Simulation summary

[r²SCAN+U] GeV3O9 (Cc): cell volume per atom = 14.6 Å^3/atom